DFT results

| formula | symmetry | system | functional | result |
|---|---|---|---|---|
| Ag8In3 intermetallic | C2/m | (110) facet, 11.2 Å film | HISS | density of states N(E) averaged over approximately E_F ± 0.2 eV 0.244 states/eV per atom |
| IrRh2Ni5 intermetallic | I4/mmm | ruthenium incorporated on the iridium sublattice, 1 in 4 | r2SCAN | density of states N(E) averaged over approximately E_F ± 0.4 eV 1.212 states/eV per atom; electron spin polarization in an energy window around E_F -38.30 %; total magnetic moment per cell 23.84 μB; maximum local spin moment 0.946 μB |
| Nb2RuCo3 intermetallic | P63/mmc | (10-10) facet, 4.1 Å film | HSE06 | vacuum work function 3.95 eV |
| Zr2ZnIn intermetallic | P4/mmm | (110) facet, 8.6 Å film | MS-PBEl | density of states N(E) averaged over approximately E_F ± 0.2 eV 0.977 states/eV per atom |
| AuAg2In intermetallic | I4/mmm | (100) facet, 8.2 Å film | r2SCAN | vacuum work function 4.43 eV |
| HfTaS2Te2 | P3m1 | Br substituting for Te (next to 3 Ta), 25% Br | rev-vdW-DF2 | density of states N(E) averaged over approximately E_F ± 0.4 eV 0.480 states/eV per atom |
| ordered GaTe0.375Se0.625 | Pm | bromine incorporated on the tellurium sublattice (site 1 of 3), 1 in 6 | r²SCAN+D3(BJ) | lattice constant a 6.688 angstrom; unit-cell parameter b 3.882 angstrom; cell parameter along the c axis 16.36 angstrom; volumetric strain based on volume per atom -0.808 % |
| tungsten boride W3B2 | P4/mbm | (101) facet, 7.0 Å film | r2SCAN | average distance from each atom to its closest neighbor 2.131 angstrom; slab thickness d between the centres of the outermost atoms 6.157 angstrom; shortest nearest-neighbor distance 1.810 angstrom |